Computed values

We ran r2SCAN+rVV10 on Mg(OH)Cl [P63mc] and found that its distance to the next valence band is 0.00 eV.